Computed values

GaRuO4 (P-421m) by HSE06 hybrid DFT => site magnetic moment (max.) 1.53 μ_B, μ0M 0.00 T, energy of the lowest non-ferromagnetic order relative to the ferromagnetic state -86 meV per magnetic atom
Rb3Mg4Ga4NOF24 (Cm) by HSE06 hybrid DFT => theoretical E_gap 4.09 eV
Sr3Sc2Si3O12 (Ia-3d) by r2SCAN meta-GGA => mass density 4.23 g/cc, energy relative to the most stable decomposition products 4 meV atom⁻¹, cohesive energy (E_coh) 6.49 eV atom⁻¹
LiCa2NiN2 (P42/mnm) by r2SCAN meta-GGA => K0 83 GPa
Ti3TaFe2Ru6Ge4 (R-3m) by r2SCAN meta-GGA => mass density 10.10 g/cc, energy relative to the most stable decomposition products 79 meV atom⁻¹, cohesive energy (E_coh) 5.84 eV atom⁻¹, density of states at the Fermi level 0.20 per eV per atom
Ba2In2SnN4 (P21/m) by r2SCAN meta-GGA => volume 22.0 Å^3/atom
In13P11S3 (P3) by r2SCAN+rVV10 => volume 25.8 Å^3/atom
CuCo2Se3 (P-3m1) by r2SCAN meta-GGA => volume 17.8 Å^3/atom
Na3Ru3Mo5O24 (P1) by r2SCAN+U => ΔEf -1.69 eV atom⁻¹
Ti2ON2(001) surface (C2/m) by r2SCAN meta-GGA => surface energy per unit area 0.91 J/m2
CaFeIn3O4 (Cm) by r2SCAN meta-GGA => site magnetic moment (max.) 2.89 μ_B, abs((N_↑ − N_↓)/(N_↑ + N_↓)) at EF 32 %
CaHf(BO3)2 (R3) by PBE0 => volume 11.4 Å^3/atom
RbCuCoF6 (P1) by r2SCAN+U (remark: not an altermagnet) => current spin polarization along the optimal direction 0.00 %, largest altermagnetic band splitting 0.00 eV, average AM spin splitting 0.000 eV
FeAg(100) surface (P4/mmm) by r2SCAN meta-GGA => surface energy per unit area 1.37 J/m2
Ag2IrGa (I4/mmm) by r2SCAN meta-GGA => mass density 12.58 g/cc, energy relative to the most stable decomposition products 178 meV atom⁻¹, cohesive energy (E_coh) 3.97 eV atom⁻¹, density of states at the Fermi level 0.31 per eV per atom
MgSc2S4 (C2/m) by r2SCAN meta-GGA => K0 67 GPa